{"formula": "amorphous InGaZnO4 (cooled at 3 K/ps)", "case": "Zn atom (neighbours O at 1.91, 2.09 and 2.09 Å; H at 1.60 Å; nearest metal Ga at 2.82 Å; 1.6 Å from the defect) at an O vacancy holding one H (charge -1; as H on metal; the missing O was bonded to 2 In and 1 Zn; nearest metals In at 1.8 Å, In at 1.8 Å, Zn at 2.0 Å, Ga at 3.0 Å and Ga at 3.4 Å)", "xc": "r2SCAN meta-GGA", "remark": "not checked against measurements; a learned potential made the glass; metals trap two of the electrons, and in HSE06 such forms are almost never as stable as charge +1; without the cell's charged background, about 0.2 eV higher per unit of positive charge; with the core hole its sign may differ", "ΔE_B(Zn 1s, initial state) with respect to the pristine-film Zn average [eV]": 0.69, "initial-state zinc 1s core-electron binding energy minus that of the same atom without the defect [eV]": 0.79}